First-principles data

formula & space group & system & theory & remark & result \\
\hline
Hf1 Pd1 Sn1 & P6$_{3}$mc, hexagonal & Zr-on-Hf substitution (ZrHf), 1 in 12 & r2SCAN+SOC & - & density of states within about 0.4 eV of the Fermi level 0.225 states/eV per atom \\
Nb1 Pt7 & C2/m, monoclinic & neutral antisite Nb on the Pt sublattice (NbPt) (next to 12 Pt), 32-atom cell & r2SCAN+D3(BJ)-ATM & - & density of states within about 0.4 eV of the Fermi level 0.659 states/eV per atom \\
In5Bi & R32 & neutral In vacancy (next to 3 Bi and 9 In), 24-atom cell & HSE06 & - & density of states within about 0.4 eV of the Fermi level 0.441 states/eV per atom \\
Sb3 Sc4 Se1 & Cmmm, orthorhombic & - & SG4 & - & density of states within about 0.4 eV of the Fermi level 0.359 states/eV per atom \\
Al1 Co5 Nb1 Ti1 & P4/mmm, tetragonal & neutral Nb vacancy (VNb), 32-atom cell & r2SCAN & - & density of states within about 0.4 eV of the Fermi level 0.667 states/eV per atom; spin polarisation near the Fermi level -29.26 %; net spin moment of the cell 9.718 μB; largest spin moment on one atom 1.722 μB \\
Fe2 Ni8 Pd1 Pt1 & P4/mmm, tetragonal & neutral Pd vacancy (VPd), 48-atom cell & r2SCAN & - & density of states within about 0.4 eV of the Fermi level 0.785 states/eV per atom; spin polarisation near the Fermi level -60.10 %; net spin moment of the cell 50.83 μB; largest spin moment on one atom 3.208 μB \\
Mg2NiCu & Fm-3m & Au substituting for Cu, 1 in 8 & LAK & - & density of states within about 0.4 eV of the Fermi level 0.442 states/eV per atom \\
Ag3 Sc1 Zn2 & P6$_{3}$/mmc, hexagonal & - & optPBE-vdW & - & density of states within about 0.4 eV of the Fermi level 0.517 states/eV per atom \\
ScCu2Si & Cmcm & As substituting for Si, 1 in 8 & vdW-DF2 & - & density of states within about 0.4 eV of the Fermi level 0.421 states/eV per atom \\
Ca1 Ge1 Pd2 Si1 & P4/nmm, tetragonal & - & r2SCAN & - & density of states within about 0.4 eV of the Fermi level 0.445 states/eV per atom \\
C1 V3 & Cmcm, orthorhombic & Ta-on-vanadium substitution ($\mathrm{Ta_{V}}$) (15-fold site), 1 in 18 & r2SCAN+SOC & - & density of states within about 0.4 eV of the Fermi level 0.511 states/eV per atom \\
C1 Mn6 N2 & P$\bar{3}$1m, trigonal & neutral N self-interstitial ($\mathrm{N_{i}}$), 27-atom cell & r2SCAN & - & density of states within about 0.4 eV of the Fermi level 0.463 states/eV per atom; spin polarisation near the Fermi level -3.67 %; net spin moment of the cell 43.7 μB; largest spin moment on one atom 2.491 μB \\
In2 Pt1 Y6 & P$\bar{6}$2m, hexagonal & Ge-on-In substitution (GeIn), 1 in 6 & mBEEF & - & density of states within about 0.4 eV of the Fermi level 1.230 states/eV per atom \\
Au9 Mg2 Mn1 & P4/mmm, tetragonal & neutral Au vacancy (VAu) (site 2 of 4), 24-atom cell & r2SCAN & - & density of states within about 0.4 eV of the Fermi level 0.298 states/eV per atom; spin polarisation near the Fermi level -10.10 %; net spin moment of the cell 9.427 μB; largest spin moment on one atom 4.513 μB \\
Ga5 Mn1 Zr1 & P4/mmm, tetragonal & neutral Mn vacancy (VMn), 28-atom cell & r2SCAN & - & density of states within about 0.4 eV of the Fermi level 0.375 states/eV per atom; spin polarisation near the Fermi level -2.22 %; net spin moment of the cell 8.094 μB; largest spin moment on one atom 2.993 μB \\
Co5 Ga6 Ni1 & Cmmm, orthorhombic & - & WC & - & density of states within about 0.4 eV of the Fermi level 0.594 states/eV per atom; spin polarisation near the Fermi level 10.00 %; largest spin moment on one atom 0.304 μB \\
Pd4SiP & Fddd & Ge substituting for Si, 1 in 4 & r2SCAN & - & density of states within about 0.4 eV of the Fermi level 0.535 states/eV per atom \\
Cu2 Si1 Te4 & I$\bar{4}$2m, tetragonal & - & r2SCAN & - & density of states within about 0.4 eV of the Fermi level 0.603 states/eV per atom \\
Ba1 Cd1 Ga2 Zn1 & C2, monoclinic & - & SOGGA11 & - & density of states within about 0.4 eV of the Fermi level 0.439 states/eV per atom \\
CdAs4 & P21/c & - & HISS & - & density of states within about 0.4 eV of the Fermi level 0.017 states/eV per atom \\
Al11 Ti5 & Pmm2, orthorhombic & Zn-on-Al substitution (ZnAl) (site 2 of 11), 4.55% Zn & r2SCAN & - & density of states within about 0.4 eV of the Fermi level 0.659 states/eV per atom \\
K2TiRuO6 & Fm-3m & neutral K vacancy, 40-atom cell & HSE06 & - & density of states within about 0.4 eV of the Fermi level 0.349 states/eV per atom \\
4H-niobium(IV) selenide & - & Zn-on-Nb substitution (ZnNb) (site 1 of 3), 6.25% Zn & HSE06+D3(BJ) & doubtful: the cell isn't fully relaxed & density of states within about 0.4 eV of the Fermi level 0.457 states/eV per atom \\
Fe2 Mn1 Ni1 & P$\bar{6}$m2, hexagonal & - & r2SCAN+rVV10 & - & density of states within about 0.4 eV of the Fermi level 0.971 states/eV per atom; spin polarisation near the Fermi level -64.73 %; largest spin moment on one atom 3.499 μB \\